First-principles data

Ti3HfN2 (Amm2, orthorhombic) was studied in PBEsol, where its calculated band gap equals 0.00 eV.